DFT results

formula; system; functional; remark; transition-state Bader charge of the reacting hafnium atom [e]; transition-state Bader charge of the reacting oxygen atom [e]; transition-state Bader charge of the reacting indium atom [e]; transition-state Bader charge of the reacting carbon atom [e]
bare HfO2(-111) (monoclinic); reaction InMe3 → InMe2* + Me* (dissociative adsorption), calculated in a cell of 1.31 square nanometers; r2SCAN+rVV10; "the saddle may be that of another motion; charges from the smooth valence density"; 2.61; -1.28; 1.38; -0.40